Simulation summary

crystal & symmetry & measured & functional & mean linear thermal expansion at 300 K by r2SCAN [10⁻⁶/K] & mean linear thermal expansion from 300 to 1000 K by r2SCAN [10⁻⁶/K] & mean Grüneisen parameter at 300 K by r2SCAN & thermal pressure coefficient at 300 K by r2SCAN [MPa/K] \\
\hline
MgCr2O4 & Fd-3m & linear thermal expansion coefficient = 6.9 10⁻⁶/K & r2SCAN, quasi-harmonic to first order & 4.6 & 6.4 & 0.90 & 2.55 \\
monoclinic Be$_{2}$GeO$_{4}$ & #14 & - & r2SCAN, quasi-harmonic to first order & 4.5 & 7.1 & 0.58 & 1.52 \\